Calculations on Mo4TiNb (Cmm2, #35) with DFT (PBEsol) yield a resistivity at 300 K of 13.3 μΩ cm.
Calculations on Al3NiCuIrZr3 (P-6, #174) with r2SCAN meta-GGA yield a resistivity at 300 K of 47.4 μΩ cm.
With DFT (PBEsol), we obtain for Au2AgSn (I-4m2) a resistivity at 300 K of 12.0 μΩ cm.
Calculations on AlB2-type HfB2 (P6/mmm, #191) with DFT (PBEsol) (remark: doubtful: two programs disagree under PBEsol) yield a resistivity at 300 K of 4.7 μΩ cm. In experiments on it, the resistivity is 10 μΩ cm.
With r2SCAN meta-GGA, we obtain for YSc3 (P63/mmc) (remark: doubtful) a resistivity at 300 K of 76.2 μΩ cm.
Calculations on face-centered cubic Ag (+1.5% biaxial strain parallel to (111)) with r2SCAN meta-GGA yield a resistivity at 300 K of 1.9 μΩ cm. Experimentally, unstrained Ag (Fm-3m) has a resistivity of 1.59 μΩ cm (DC).
With DFT (PBEsol), we obtain for Al2AuZr2 (P4/mbm, #127) a resistivity at 300 K of 58.7 μΩ cm.
Calculations on SnCuSr (P4/nmm, #129) with r2SCAN meta-GGA yield a resistivity at 300 K of 30.3 μΩ cm.
With r2SCAN meta-GGA, we obtain for Rh2Ru (Immm, #71) a resistivity at 300 K of 8.0 μΩ cm.
Calculations on MoVN2 (Amm2, #38) with r2SCAN meta-GGA yield a resistivity at 300 K of 15.2 μΩ cm.
With r2SCAN meta-GGA, we obtain for Nb2WC3 (Amm2, #38) (same cell size and shape as WMo2C3) a resistivity at 300 K of 37.3 μΩ cm.
With r2SCAN meta-GGA, we obtain for Al2W3Ti3C4 (P3m1, #156) a resistivity at 300 K of 83.8 μΩ cm.